ordered MgS0.5Se0.5 [#59]; PET-MAD-S 1.6 (machine-learned potential); volume: 19.1 Å3/atom
ZnNaRbS2 [#15]; r2SCAN; conduction-band effective mass: 0.29 mₑ
Ta4Nb3W [P4/mmm]; PET-OMAD-S (machine-learned potential); volume: 17.3 Å3/atom
BiSnCu2In [#12], on the lattice of InAu2SnBi; r2SCAN+SOC; N(E) within ~0.2 eV of E_F: 0.403 states/eV per atom